compound, system, method, remark, result
gaseous InOI, name: iodooxoindium, ωB97X-D3(BJ), -, In partial atomic charge (Hirshfeld) 0.62 e; O partial atomic charge (Hirshfeld) -0.54 e; I partial atomic charge (Hirshfeld) -0.08 e
zinc blende AlN with Be on 4.17% of the cation sites and Hf on 4.17% of the cation sites, "stress-free, one quasi-random Al44Be2Hf2N48 cell", DFT-LDA, not checked against measurements, a-axis lattice parameter 4.352 Å
dissociation of adsorbed AlF2 into adsorbed AlF and F on Rh(211), -, rev-vdW-DF2, -, "TS Al···F distance (bond cleavage) 2.52 Å; imaginary frequency of the transition state (magnitude, rigid slab) 187 cm-1; net Bader charge of the adsorbate at the transition state 0.54 e; ZPE correction to Ea,fwd -0.02 eV"
amorphous In-Ga-Zn oxide (In:Ga:Zn = 2:1:2), "In atom (bonded to 5 O; 2.60 Å from the defect) at interstitial H (charge +1; as a hydroxyl; nearest metals In at 2.6 Å, Zn at 2.7 Å, In at 2.7 Å, In at 2.7 Å and In at 2.8 Å)", LAK on r²SCAN geometries, "such values missed their lab check, which had only other elements; a learned potential made the glass", C_Q (e²qQ/h) of ¹¹⁵In -153 MHz
"180° domain wall parallel to (11-20) in Al0.167Sc0.417Ga0.417N (wurtzite, P6_3mc)", "armchair IDB, one random alloy configuration, 240 sites", r²SCAN+rVV10, -, "avg. Al bond length, mid-domain 1.913 Å; avg. Sc bond length, mid-domain 2.081 Å; avg. Ga bond length, mid-domain 1.967 Å; mean Al bond length at the domain wall 1.911 Å; mean Sc bond length at the domain wall 2.082 Å; mean Ga bond length at the domain wall 1.963 Å"
Rh adatom on a free-standing 1H-NbS2 monolayer containing a single top-layer S vacancy, at its adsorption site for approach from above, rev-vdW-DF2, the same calculation in r2SCAN+rVV10 missed its lab check, Δz from the sheet mid-plane (positive upward) 1.57 Å
amorphous SiO2 on an amorphous InGaZnO4 substrate, Zn atom (bonded to 4 O at 1.93 to 2.13 Å; 4.1 Å from the defect's centre; 3.2 Å into the amorphous InGaZnO4 from the interface) at a Ga vacancy with added H (charge 0; 2.8 Å into the amorphous InGaZnO4 from the interface) in a stack, r²SCAN ΔSCF on HSE06 geometries, atoms' shifts narrowly missed their lab check; one small model of the interface; includes a wider rearrangement of the stack, ΔBE(Zn 2p) vs. the interior mean of defect-free amorphous InGaZnO4 0.39 eV
amorphous InGaZnO4, "O atom (bonded to 2 In and 1 Zn; 3.47 Å from the defect) at interstitial H (charge +1; as a hydroxyl; nearest metals Ga at 2.4 Å, Ga at 2.7 Å, Zn at 2.7 Å, Ga at 2.8 Å and Ga at 3.2 Å)", r2SCAN meta-GGA, such values missed their lab check; a learned potential made the glass; includes a lasting rearrangement of the glass, oxygen-17 quadrupolar coupling C_Q 4.91 MHz; quadrupolar asymmetry parameter ηQ 0.37